Simulation summary

According to GGA-PBEsol, MgGeS3 in R-3 has a conduction-band effective mass of 0.47 m_e.

At the PBEsol+SOC level, ScAgCsFrCl6 in F-43m shows an incompressibility of 32 GPa.

At the HISS level, Pd2MgSr in R-3m shows a lowest zone-center optical phonon frequency (negative if imaginary) of 81.15 cm^-1.

According to GGA-PBEsol, RuLaAsO in P4/nmm has a ΔEf of -1.93 eV/atom.

At the GGA-PBEsol level, ZrSr6O8 in Fm-3m (uniaxially strained by +3% along [111]) shows a total energy per atom referenced to zero strain of 6.736 meV/atom and a σ_uniaxial (tensile > 0) of 4.282 GPa.

According to r²SCAN+D3(BJ), RuK2O2Cl4 in I4/mmm (remark: without LO-TO splitting) has a highest-frequency Γ mode without LO–TO splitting of 909 cm^-1.

According to GGA-PBEsol, L21 GaMnCo2 (uniaxially strained by +4.5% along [111]) has a V/N of 11.5 A^3/atom.

At the GGA-PBEsol level, InAuPd2 in P4/mmm shows an elastic constant C33 of 220.3 GPa, an elastic constant C44 of 84.89 GPa, an isotropically averaged Drude plasma energy of 3.933 eV, a ħω_p,ab of 3.594 eV, a c-axis unscreened plasma energy of 4.534 eV and a ρ × λ (directional average) of 24.92 10⁻¹⁶ Ω m².

At the MACE-MPA-0 (machine-learned potential) level, CuNi4Zr in F-43m shows a Voigt–Reuss–Hill shear modulus of 81.94 GPa, an E_Hill of 213.7 GPa, an elastic constant C11 of 272.0 GPa, an elastic constant C12 of 136.7 GPa, an elastic constant C44 of 93.09 GPa and a Poisson's ratio (Voigt–Reuss–Hill average) of 0.304.

At the r²SCAN+D3(BJ) level, calcium zinc oxysulfide in P63mc (uniaxially strained by +1.5% along [11-20], zero transverse strain) shows a total energy per atom referenced to zero strain of 1.675 meV/atom and a σ_uniaxial (tensile > 0) of 2.075 GPa.

At the GW (G0W0@HSE06) level, SrLiAs in P63/mmc shows a theoretical energy gap of 2.28 eV.

At the WC level, PdAgP in F-43m shows a DOS near EF (about ±0.2 eV) of 0.552 states/eV per atom and a mean Fermi velocity ⟨vF⟩ of 7.097 10⁵ m/s.